Calculated properties

CH3CH(CH3)CH3* → CH3C(CH3)CH3* + H* on Ru(0001) | rev-vdW-DF2 (remark: not checked against measurements) | reaction energy (each species adsorbed separately): 0.03 eV
gaseous CrCl2, name: chromium dichloride | PBE0-D3(BJ)//ωB97X-D3(BJ) (remark: not checked against measurements) | vertical ionization energy: 9.97 eV | adiabatic ionization energy: 9.66 eV | vertical electron affinity: 2.19 eV | adiabatic electron affinity: 2.58 eV | anion vertical detachment energy: 2.84 eV
tetragonal PTO in P4mm, hydrogen atom occupying an oxygen lattice site, Wyckoff 1b, 1 × Ti at ⟨d⟩ = 1.76 Å, all Δμ = 0 relative to the elements | r²SCAN with HSE06 band edges (remark: not checked against measurements) | formation energy with Fermi level in mid gap: 3.74 eV | most stable charge with Fermi level in mid gap: 1 e
AlH(Me-amd)* decomposition to AlH* and Me-amd* over Al/Rh-terminated RhAl(110), Me-amd: N,N'-dimethylacetamidinate | r²SCAN+rVV10//rev-vdW-DF2 (remark: this method puts whole depositions too far uphill) | reaction energy (each species adsorbed separately): 1.08 eV
1L-SnS (SnS-type), zigzag lattice constant changed by +2%, armchair unchanged, internal coordinates relaxed from a polar input structure | HSE06 on r²SCAN+rVV10 geometries (remark: not checked against measurements) | valence band maximum relative to the vacuum above (at Γ): -5.168 eV | conduction band minimum relative to the vacuum above (at 0.80 of the way from Γ to Y): -2.839 eV
isolated neutral Ni–Br diatomic system, lowest state found, E(AB) − E(A) − E(B) | scalar-relativistic LDA (remark: not checked against measurements) | interaction energy (0.25 Å apart): 9997.0 eV | interaction energy (0.3 Å apart): 6603.4 eV | interaction energy (0.35 Å apart): 4370.8 eV | interaction energy (0.4 Å apart): 2986.5 eV | interaction energy (0.45 Å apart): 2125.2 eV | interaction energy (0.5 Å apart): 1554.2 eV
Gd-substituted m-phase ZrO2 (P21/c) with a Gd cation fraction of 6.25% and a compensating O-vacancy fraction of 1.56%, unstressed, disorder represented by a single Zr30Gd2O63 quasirandom cell | r²SCAN+rVV10 | density: 5.912 g/cm³ | effective polar phonon frequency: 343 cm-1
sapphire (aluminum oxide), iron at an interstitial site, charge -1, spin 1/2, about C1 symmetry, nucleus: O with 3 Al at 1.73 to 1.87 Å, 2.77 Å from the atom with the most spin | DD-PBE0 on HSE06 geometries (remark: this charge is never the stable one; the sign means little, as η is near 1) | quadrupole coupling eQVzz/h of ¹⁷O: 1.86 MHz
an isolated pair of neutral Ti and V atoms, lowest electronic state found, relative to the separate atoms | scalar-relativistic r²SCAN (remark: not checked against measurements) | interaction energy (0.5 Å apart): 967.9 eV | interaction energy (0.6 Å apart): 530.6 eV | interaction energy (0.7 Å apart): 284.5 eV
amorphous InGaZnO4 generated with a cooling rate of 270 K/ps, Ga atom (neighbours O at 1.82, 1.85 and 1.88 Å; H at 1.57 Å; nearest metal Ga at 2.98 Å; 1.57 Å from the defect) at interstitial H (charge -1; as H on metal; nearest metals Ga at 1.6 Å, Ga at 2.3 Å, In at 2.5 Å, Ga at 3.0 Å and Ga at 3.2 Å) | r²SCAN (remark: such values missed their lab check; a learned potential made the glass; usually not the lowest form at this charge) | quadrupole coupling C_Q of ⁷¹Ga: -15.2 MHz | field-gradient asymmetry η: 0.36
amorphous In-Ga-Zn oxide (In:Ga:Zn = 1:1:2), O atom (bonded to 1 In and 2 Ga at 1.83 to 2.11 Å), defect-free, quenched sample 4 | LAK on r²SCAN geometries (remark: such values missed their lab check; a learned potential made the glass) | quadrupole coupling C_Q of ¹⁷O: 5.78 MHz
ZnEt2 adsorbed on bare Al(111), coverage 0.91 per nm², intact | vdW-DF2 (remark: the same calculation in r2SCAN+rVV10 missed its lab check; at best metastable, as a reacted form is lower in r2SCAN+rVV10) | adsorption energy (negative if bound): -0.48 eV